First-principles data

## C13H17BrN2O in P2_1, no. 4
r2SCAN+rVV10 results
number of electrons in occupied 2p states per N atom: 3.7
VBM-referenced center of mass of the occupied N 2p partial DOS: -5.99 eV
number of electrons in occupied 4p states per Br atom: 5.7
VBM-referenced center of mass of the occupied Br 4p partial DOS: -0.46 eV